Within GGA-PBEsol, neutral O at an interstitial site in monoclinic AuSn$_{4}$ in C2/c (supercell of 30 atoms) is found to have an average DOS within approximately ±0.4 eV of the Fermi level of 0.395 states/eV per atom.
In substituting for Hg in HgZnSTe in R3m (1 in 7) was studied in GGA-PBE, where its substitution energy equals -0.40 eV.
Within PET-OMat-S+D3(BJ) (machine-learned potential), monoclinic ZrSnN$_{2}$Cl$_{2}$ in C2/m is found to have a frequency of the lowest Γ-point optical mode (negative values denote imaginary frequencies) of 52.34 1/cm.
Within r²SCAN, monoclinic LiSbSe$_{2}$ in Cm (remark: doubtful: it includes the strain energy of another functional's geometry) is found to have a formation energy of -0.71 eV per atom.
Within GGA-PBEsol, a Ba-on-K substitution in tetragonal KNiPS$_{4}$ in P4$_{2}$/mnm (1/4 substitution) (remark: doubtful) is found to have a relative variation of the volume per atom of -1.745 %.
Within GGA-PBEsol, a (11$\bar{2}$0)-oriented surface of trigonal InGa$_{2}$P$_{2}$Sb in P3m1 (8.1 Å thick) is found to have an E$_{vac}$ − E$_{VBM}$ of 4.87 eV.
Within DFT-LDA, a (100)-oriented surface of C49 TiSi$_{2}$ in Cmcm (5.3 Å thick) is found to have a surface energy of 2.47 J/m^2.
A neutral Pt-on-Cu antisite (site 1 of 2) in hexagonal RhPtCu$_{6}$ in P$\bar{6}$m2 (supercell of 24 atoms) was studied in GGA-PBEsol, where its average DOS within approximately ±0.4 eV of the Fermi level equals 0.664 states/eV per atom.
Within r2SCAN+rVV10, a (10$\bar{1}$0)-oriented surface of rhombohedral CoPd in R$\bar{3}$m (3.9 Å thick) is found to have an average DOS within approximately ±0.2 eV of the Fermi level of 0.700 states/eV per atom, a spin polarization around the Fermi energy of -58.72 % and a highest spin magnetic moment among all atomic sites of 2.230 μB.
Within r²SCAN, CuPt-ordered InGaAs2 in R3m is found to have a formation energy of -0.39 eV per atom.
NbVN2 in P-6m2 was studied in PW91 (remark: doubtful: it includes the strain energy of another functional's geometry), where its formation energy equals -1.16 eV per atom.
Within GGA-PBEsol, a (010)-oriented surface of monoclinic ordered Zr$_{0.5}$Ti$_{0.5}$Si in P2$_{1}$/m (7.4 Å thick) is found to have a surface energy of 2.07 J/m^2.